Li5Ni7O12 [C2]; r2SCAN; average volume per atom: 8 Å3/atom
YGaN2 [Pna2_1]; HSE06; calculated bandgap: 3.6 eV
eta-Ta2N3 [Pnma], dilute P solute; r2SCAN; solution energy of P on the N site: 2.31 eV; N-site substitutional solution enthalpy of P at solute saturation: 2.66 eV; ΔV per P-for-N substitution: 10.1 Å^3
Hf3InN [Cmcm], (041) face; r2SCAN; electron work function: 4.3 eV
MgCd2S3 [Cmc2_1], (110) face; r2SCAN; surface formation energy: 0.5 J m-2
Li2HgSiSe4 [I-42m], (101) face; r2SCAN+rVV10; IP: 5.1 eV
Cu2GeTeS2 [Imm2]; HSE06; calculated bandgap: 1.0 eV
Sm2C2Te [C2/c]; r2SCAN; shear modulus: 35 GPa; E: 91 GPa
Ti4Ge3Si [P21/m]; r2SCAN; calculated bandgap: 0.0 eV
Nb2RuIr3 [Cmmm], (010) surface; r2SCAN; electron work function: 4.9 eV
K2CuNbSe4 [Fddd], (001) face; HSE06, as a correction to r2SCAN+rVV10; ionization energy I from DFT-HSE06: 5.16 eV; EA (HSE06, most stable surface): 2.65 eV
USnTe4 [Imm2]; r2SCAN+rVV10 (remark: the magnetic order is undecided); largest atomic magnetic moment: 2.13 μB; saturation magnetic polarisation J_s: 0.12 T; magnetic energy difference ΔE = E_other − E_FM (lowest-energy other order): 0.0 meV per magnetic atom